Simulation summary

According to PBEsol ΔSCF on r2SCAN+rVV10 geometries, a Si atom (bonded to 2 H, and to 2 Si and Ti of the surface) of intact adsorbed SiH2 on pristine (001) facet of C54-type TiSi2 (surface coverage 0.64 nm⁻²) (remark: not checked against measurements; the thin slab distorts; the surface is metastable, as it has a lower form) has a core-level Si 2p3/2 binding-energy shift (relative to Si bonded to 2 H in gaseous SiH2, after adding the adsorbate-free surface's work function) of -4.76 eV.

According to r2SCAN+rVV10 on r2SCAN geometries, an added Mg atom in borophosphosilicate glass, 3 B + 2 P per 14 Si (in the 0 charge state, mean over the most stable site of each cell) (remark: not checked against measurements; the glass is a bond-switching model) has a solution energy (against bulk Mg) of -1.90 eV and a solution energy (against a free Mg atom) of -3.72 eV.

At the DFT-HSE06 level, Au_{Si}-Ga_{Si} in silicon (spin-polarized, total moment 1 μB at charge state +1 and 2 μB at charge state 0) (remark: the spin is unsure) shows a mass-weighted displacement ΔQ between the charge states (+1/0) of 1.71 amu^½ Å and a largest displacement of an atom between the charge states (+1/0) of 0.09 Å.

According to LAK with a full core hole on r2SCAN geometries, an O atom (neighbours Zn at 1.98 Å (which has 4 O), In at 2.10 Å (4 O), Zn at 2.11 Å (4 O), In at 2.17 Å (5 O); 2.49 Å from the defect) at an O vacancy (charge +2; the missing O was bonded to 1 In, 1 Ga and 1 Zn; nearest metals Ga at 2.1 Å, In at 2.5 Å, Zn at 2.5 Å, In at 3.3 Å and Ga at 3.4 Å) in a-InGaZnO4 at a low density of 4.75 g/cm³ (remark: such values missed their lab check; a learned potential made the glass) has a shift of the onset of the O K-edge absorption (relative to the same atom without the defect) of 0.13 eV and a shift of the centroid of the O K-edge absorption (relative to the same atom without the defect) of -0.39 eV.

According to rev-vdW-DF2//r2SCAN+rVV10, the etch reaction MgCl2(s) + 2 CNCH3(g) → MgCl2(CNCH3)2(g) of MgCl2(s) [R-3m] (remark: only r2SCAN+rVV10 has a lab check's verdict) has an overall reaction energy per atom removed of 0.63 eV.

At the detailed balance with unit sticking on rev-vdW-DF2 level, CH3C(CH2)CH3 adsorbed on Al/Ru-terminated RuAl(110) (remark: this method missed its lab check on binding energies) shows a log10 of the desorption rate constant in s⁻¹ (200 °C) of 4.2, a log10 of the desorption rate constant in s⁻¹ (300 °C) of 6.5 and a log10 of the desorption rate constant in s⁻¹ (400 °C) of 8.1.

According to DFT-r2SCAN, P_{Ge}-V_{Ge} in germanium (at the measured lattice, charge -3, C3v symmetry, local vibrational mode: the only one, 2-fold degenerate) has a harmonic wavenumber of 330 cm-1 and a harmonic wavenumber (64-site cell, one k-point) of 341 cm-1.

According to rev-vdW-DF2, Ru(CH3)Cp(CO)2 adsorbed on Ru(0001) precovered with 10.1 H per nm² (surface cell area 1.59 nm²) (remark: the search may have missed a lower arrangement of the layer) has a shortest bond from adsorbate Ru to surface Ru of 2.82 Å, a shortest bond from adsorbate C to surface Ru of 2.11 Å, a shortest bond from adsorbate O to surface Ru of 2.15 Å, a longest Ru-C bond length within the adsorbate of 2.36 Å, a longest C-C bond length within the adsorbate of 1.45 Å and a longest C-O bond length within the adsorbate of 1.26 Å.

According to PBE0-D3(BJ) on r2SCAN+rVV10 geometries, the reaction Si-O + NH3 → Si-NH2 + H-O of one molecule with one Si-O bond in densified amorphous SiO2 (at one 1.63 Å bond picked for a low product, with the attacked Si bonded to 4 O, and the leaving O to 2 Si at an angle of 138° to the bond) (remark: the same calculation in r2SCAN+rVV10 missed its lab check on reaction energies; the glass is a bond-switching model; other bonds change too) has a reaction energy (from the free gas and the empty glass, negative if favourable) of -0.38 eV.

At the DFT-HSE06 level, Zn on Al's site in rhombohedral LaAlO3 [R-3c] (in its lowest form at each charge) (remark: rough, as the host's stress is far from linear; not checked against measurements) shows a pressure coefficient of the transition level's height above the valence band (0/-1) of 4 meV/GPa and a pressure coefficient of the transition level's depth below the conduction band (0/-1) of -13 meV/GPa.

At the LAK on r2SCAN geometries level, a metal with a share of the trapped electrons at an O vacancy (charge 0) in amorphous oxide of In and Ga in the atomic ratio 2:1 (remark: such values missed their lab check; a learned potential made the glass; some sites may ionize in a larger cell; some sites aren't minima in HSE06; some sites include a lasting rearrangement of the glass) shows a size of the quadrupole coupling C_Q of ⁷¹Ga (mean over 16 sites where that is Ga) of 17.2 MHz, a size of the quadrupole coupling C_Q of ⁷¹Ga (lowest of 16 sites where that is Ga) of 10.1 MHz, a size of the quadrupole coupling C_Q of ⁷¹Ga (highest of 16 sites where that is Ga) of 30.7 MHz, a scatter (1σ) of the size of the quadrupole coupling C_Q of ⁷¹Ga (over 16 sites where that is Ga) of 5.8 MHz, a size of the quadrupole coupling C_Q of ⁷¹Ga (mean over the 12 sites where it's bonded to 3 O) of 16.4 MHz and a size of the quadrupole coupling C_Q of ⁷¹Ga (mean over the 4 sites where it's bonded to 4 O) of 19.5 MHz.

At the r2SCAN+rVV10 level, Ag-doped polar orthorhombic Hf0.5Zr0.5O2 (Pca2₁) with Ag on 6.25% of cation sites and charge-compensating vacancies on 4.69% of O sites (no applied stress, one quasirandom Hf15Zr15Ag2O61 supercell, single-domain homogeneous reversal, Pbcm-mediated, O crossing from one side of the cation planes to the other) shows a mean travel of the anions relative to the cations of 0.734 Å and an effective charge of an anion over its travel of -1.98 e.

According to r2SCAN-D4/SMD//B3LYP-D4, hydrolysis of the Si–Ge bond in the SiGe cluster model Si(OH)2F-GeH3 by H2O in aqueous solution (model with 3 extra explicit waters, reacting associatively in pure water) (remark: this method missed its lab check) has a Gibbs energy of the product complex relative to the separated reactants (25 °C) of -90.6 kJ/mol.

At the r2SCAN on PBEsol geometries level, the amorphous phase of Ti45Si30O25 (amorphized by a melt-quench cycle) (remark: a learned potential made the glass) shows a density of states at the Fermi level of 0.53 states/(eV atom).

At the binary-encounter-Bethe (BEB) theory on G0W0 levels//ωB97X-D3(BJ) level, gaseous LaH(OEt)2 (name: diethoxohydridolanthanum) (remark: not checked against measurements) shows a total electron-impact ionization cross section at 10 eV of 0.608 Å², a total electron-impact ionization cross section at 12 eV of 2.00 Å², a total electron-impact ionization cross section at 15 eV of 4.53 Å², a total electron-impact ionization cross section at 20 eV of 9.34 Å², a total electron-impact ionization cross section at 30 eV of 16.0 Å² and a total electron-impact ionization cross section at 50 eV of 21.5 Å².

According to LAK on r2SCAN geometries, an O atom (neighbours Ga at 1.84 Å (which has 4 O), Zn at 1.87 Å (4 O), Ga at 1.91 Å (3 O); 2.93 Å from the defect) at an O vacancy holding one H (charge 0; as H on metal; the missing O was bonded to 3 Ga; nearest metals Ga at 2.0 Å, Ga at 2.0 Å, Ga at 2.1 Å, Ga at 3.2 Å and Ga at 3.4 Å) in amorphous oxide of Ga and Zn in the atomic ratio 5:1 (remark: a learned potential made the glass; it may ionize in a larger cell; this form is never the stable one in HSE06) has a net s spin on the atom (in its PAW sphere) of 0.016 electrons and a net p spin on the atom (in its PAW sphere) of 0.041 electrons.

At the r2SCAN ΔSCF on r2SCAN+rVV10 geometries level, a C atom (in CH2O; bonded to H and O, and to W of the surface) of reacted HCOOH (split into CH2O (on W) and O (on W)) on W(110), with half a layer of O in threefold hollows (2×1) (coverage 0.88 per nm²) (remark: its lab check passed, but had no case like this; other products may be lower) shows a core-level C 1s binding energy (from the Fermi level, calibrated to one measured line) of 284.29 eV.

According to DFT-r2SCAN, Mg_{Hf}-Y_{Hf} in monoclinic hafnium oxide (ground-state configuration in each charge state) (remark: not checked against measurements) has a relaxation volume (charge -1, Fermi level at the valence band top) of 8.2 Å³, a relaxation volume (charge -1, Fermi level at the conduction band bottom) of 7.3 Å³, a slope of the formation energy with tensile biaxial strain in the (001) plane (charge -1, Fermi level at the valence band top) of -163 meV/% and a slope of the formation energy with tensile strain under uniaxial stress along [100] (charge -1, Fermi level at the valence band top) of -149 meV/%.

At the DFT-HSE06 level, Be_{C} in 4H-silicon carbide (4H polytype, charge -1, spin 1/2, on the quasi-cubic site of C, about Cs symmetry, nucleus: Si with 4 C at 1.89 to 1.91 Å, 3.15 Å from the atom with the most spin) shows a net spin on the atom (in its Voronoi cell) of 0.004 electrons and a net p spin on the atom (in its PAW sphere) of 0.004 electrons.

At the ωB97X-D3(BJ) level, the vapor-phase ligand metathesis of SiH2I2 with Al(CH3)2Cl giving SiHClI2 and AlH(CH3)2 shows a Si-Cl distance (new bond in the first product) of 2.03 Å, a Si-Cl Mayer bond order (new bond in the first product) of 1.21, a Hirshfeld charge on the Si in the first product of 0.25 e, a Al-H distance (new bond in the second product) of 1.59 Å, a Al-H Mayer bond order (new bond in the second product) of 0.94 and a Hirshfeld charge on the Al in the second product of 0.55 e.

At the HSE06 ΔSCF on r2SCAN+rVV10 geometries level, an O atom (bonded to O, and to Si of the surface; O-O 1.51 Å, O-surface Si 1.66 Å) of intact adsorbed O2 on Cl/Si0.5Ge0.5(100)-(2×1) with two Cl per dimer, one on each atom (surface coverage 0.82 nm⁻²) (remark: not checked against measurements; one random arrangement of the alloy; at best metastable, as a reacted form is lower; a bond of the surface opens; less sure, as electrons probably drifted into a level that the hole pulls down) shows a core-level O 1s binding-energy shift (relative to O bonded to 2 H in gaseous H2O) of -2.02 eV.

According to rev-vdW-DF2, the reaction Hf(CH3O)(MeCp)2(CH2)* → Hf(CH3O)(MeCp)2* + CH2* on Si-terminated HfSi(210) (axes b < c < a) (remark: this method puts whole depositions too far uphill) has a reaction energy (each species adsorbed separately) of -0.08 eV.

According to optB88-vdW//rev-vdW-DF2, Ni(PF3)4 on the Al/Ni-terminated (110) surface of NiAl at an initial H coverage of 11.0 atoms nm⁻² (surface cell area 1.64 nm²) (remark: the same calculation in rev-vdW-DF2 missed its lab check on clean surfaces) has an adsorption energy (negative if bound) of -0.74 eV and a change in adsorption energy from the clean surface (positive if weaker) of -0.11 eV.

According to transition-state theory with Eckart tunneling on ωB97M-V//ωB97X-D3(BJ), the gas-phase protolysis Pt(CH3)(NH2)2Cp + NH3 → Pt(NH2)3Cp + CH4 (remark: this method missed its lab check on rates) has a log10 of the reaction probability per collision (100 °C, high-pressure limit) of -28.4, a log10 of the reaction probability per collision (200 °C, high-pressure limit) of -23.5, a log10 of the reaction probability per collision (300 °C, high-pressure limit) of -20.2 and a log10 of the reaction probability per collision (400 °C, high-pressure limit) of -17.9.